DFT results

## orthorhombic ordered Sn0.5Ge0.5O2 (space group Cmmm), (010) facet, 9.8 Å film
PBE+D3(BJ) results
CBM depth below vacuum: 6.29 eV

## CuAu-I ordered In0.5Ga0.5As
LDA results
unit-cell parameter a: 4.109 Å
unit-cell parameter c: 5.851 Å

## zinc-blende GaAs (space group F-43m)
revPBE results
remark: doubtful: it includes the strain energy of another functional's geometry
formation energy from the elements: -0.35 eV atom⁻¹
expt.: formation enthalpy = -17 kcal/mol (298 K)

## tetragonal NaLuO2 (space group I4_1/amd), (001) facet, 10.1 Å film
vdW-DF-C09 results
CBM depth below vacuum: 1.10 eV

## β-HfNI, 2D sheet, 1 layer
HSE03 results
CBM depth below vacuum: 3.82 eV

## PbSb2O6-type CaSb2O6, (11-20) facet, 8.0 Å film
HSE06 results
valence band maximum below the vacuum level: 8.31 eV

## Pt2AuAg (space group C2/m), (010) surface, 4.2 Å film
WC results
E_vac − EF: 4.78 eV

## ThCr2Si2-type LaCo2P2 (space group I4/mmm)
SCAN results
mean density of states in a window of roughly ±0.4 eV centred on EF: 0.680 states/eV per atom

## beta-GaAlO3, (100) facet, 5.9 Å film
LDA results
remark: doubtful: it includes the strain energy of another functional's geometry
surface energy γ: 0.84 J/m2

## cubic InAs (space group F-43m), (110) facet, 17.2 Å film
LAK results
CBM depth below vacuum: 4.14 eV
expt.: electron affinity = 4.9 eV (single crystal, (110) face, photoelectric threshold minus gap)

## rhombohedral ordered Cd0.5Hg0.5S0.5Te0.5 (space group R3m), (11-20) facet, 4.5 Å film
HSE06+D3(BJ)-ATM results
calculated direct gap Eg,dir: 2.312 eV

## tetragonal ordered Mg0.5Zn0.5Ag3 (space group P4/mmm), Mg-site Al, 1 in 4
GGA-PBEsol results
mean density of states in a window of roughly ±0.4 eV centred on EF: 0.277 states/eV per atom

## tetragonal Pb4Hf2TiSnO12 (space group I4mm)
GGA-PBEsol results
mh* (harmonic average over directions): 0.581 m_0
mixing energy relative to Pb2HfTiO6 and Pb2HfSnO6 in the P4mm structure: 0.198 meV per atom

## Pb2CuTeO6 (space group I4/m)
r²SCAN results
unit-cell parameter a: 5.411 Å
unit-cell parameter c: 8.850 Å

## spinel NiRh2S4
LDA results
remark: doubtful: the average over energy may be far from the value at the Fermi level itself, and can even change the other way
mean density of states in a window of roughly ±0.4 eV centred on EF: 0.625 states/eV per atom

## tetragonal MnFeNi2 (space group I-4m2)
GGA-PBE results
V/N: 11.8 Å³ per atom